rSCAN run on In2CO (space group R3m) (remark: doubtful: it includes the strain energy of another functional's geometry) finished: ΔE_f = -0.21 eV per atom
SevenNet-0 (machine-learned potential) run on TaAlN2 (space group P-6) finished: ΔE_f = -0.84 eV per atom
PBEsol run on BaPbHfZrO6 (space group Pmmm) finished: ΔE_f = -2.95 eV per atom
PBE run on SrZn2Sb2 (space group P-3m1) finished: ΔE_f = -0.48 eV per atom
PBE run on PrNi12C6 (space group R-3m) finished: ΔE_f = 0.12 eV per atom
PBE run on CsKNiF6 (space group F-43m) finished: ΔE_f = -2.22 eV per atom
rSCAN run on In4HfGeSi2O14 (space group Cm) (remark: doubtful: it includes the strain energy of another functional's geometry) finished: ΔE_f = -2.44 eV per atom
PBE run on Ni3SiC (space group Cmcm) finished: ΔE_f = -0.02 eV per atom
LDA run on PdPt2Ni9 (space group P4/mmm) (remark: doubtful: it includes the strain energy of another functional's geometry) finished: ΔE_f = 0.02 eV per atom
r2SCAN run on LaAg2 (space group Imma) finished: ΔE_f = -0.31 eV per atom
WC run on SrPbHf2O6 (space group I-42m) (remark: doubtful: it includes the strain energy of another functional's geometry) finished: ΔE_f = -3.23 eV per atom
r2SCAN run on CoNi3GeSi3 (space group Pm) (remark: doubtful: it includes the strain energy of another functional's geometry) finished: ΔE_f = -0.40 eV per atom
LAK run on TaMoS2Se2 (space group P3m1) (remark: doubtful: it includes the strain energy of another functional's geometry) finished: ΔE_f = -0.86 eV per atom
PET-MAD-S 1.6 (machine-learned potential) run on InGa2As3 (space group P3m1) finished: ΔE_f = -0.40 eV per atom
PBE run on RhNiCu (space group Fmm2) finished: ΔE_f = 0.16 eV per atom
r2SCAN run on Ga5PAs4 (space group Cm) finished: ΔE_f = -0.47 eV per atom
PET-OMat-S (machine-learned potential) run on Nb4WCN4 (space group R3m) finished: ΔE_f = -0.64 eV per atom
PBEsol run on Sn3Si (space group P-4m2) finished: ΔE_f = 0.10 eV per atom
MS2 run on NaGeN (space group P6_3mc) (remark: doubtful: it includes the strain energy of another functional's geometry) finished: ΔE_f = -0.22 eV per atom
r2SCAN run on YTiFe4 (space group F-43m) (remark: doubtful: it includes the strain energy of another functional's geometry) finished: ΔE_f = -0.05 eV per atom
MACE-MPA-0 (machine-learned potential) run on BaTi2SnO6 (space group Fm-3m) finished: ΔE_f = -2.79 eV per atom
PBEsol run on scandium orthoniobate (space group Pmn2_1) finished: ΔE_f = -3.06 eV per atom
PET-OMat-S (machine-learned potential) run on Mn3Ru3Ge2 (space group Amm2) finished: ΔE_f = -0.04 eV per atom
LDA run on Sb4Se3Te3 (space group C2/m) finished: ΔE_f = -0.15 eV per atom
PBE+D3(BJ) run on TiSnS4 (space group C2/m) finished: ΔE_f = -0.89 eV per atom
PET-MAD-S 1.6 (machine-learned potential) run on CsTlBrF2 (space group Imm2) finished: ΔE_f = -2.09 eV per atom
PW91 run on Ge3Si3N8 (space group R3) (remark: doubtful: it includes the strain energy of another functional's geometry) finished: ΔE_f = -0.49 eV per atom
PBEsol run on Sn2Co (space group I4/mcm) finished: ΔE_f = -0.15 eV per atom
PET-OMat-S (machine-learned potential) run on MgIrSb2 (space group R3m) finished: ΔE_f = 0.17 eV per atom
PBE run on PbSi4C3Ge2 (space group P3m1) (remark: doubtful: it includes the strain energy of another functional's geometry) finished: ΔE_f = 0.09 eV per atom
PBEsol run on FePtNi (space group I4mm) (remark: doubtful: it includes the strain energy of another functional's geometry) finished: ΔE_f = -0.06 eV per atom
PET-OMat-S (machine-learned potential) run on Ge3C (space group P3m1) finished: ΔE_f = 0.56 eV per atom